Simulation summary

Formula & Symmetry & System & Method & Remark & Result \\
\hline
monoclinic PtBrCl & Cc, No. 9 & - & rev-vdW-DF2 & doubtful & hole mass (harmonic mean over directions) 1.737 m_e \\
Sr2HfTiO6 & Pmm2 & -1.2% biaxial strain in the (001) plane & GGA-PBEsol & doubtful & hole mass (harmonic mean over directions) 1.305 m_e \\
ZrSn3S8 & - & ultrathin sheet & rSCAN & - & hole mass (harmonic mean over directions) 0.392 m_e \\
monoclinic SnGeO3 & C2/m, No. 12 & (001)-plane biaxial strain: +1.5% & rev-vdW-DF2 & - & hole mass (harmonic mean over directions) 0.536 m_e; energy relative to the unstrained cell 2.732 meV/atom; mean in-plane stress, positive in tension 2.318 GPa \\